First-principles data

- B1 MgSe, C(Se) defect, 1 of 27 replaced: PET-OMat-S (machine-learned potential) ΔE_sub 5.43 eV
- Ti2ZnSn in P4/mmm, Al substituting for Sn, 1 in 8: SevenNet-0 (machine-learned potential) ΔE_sub 0.08 eV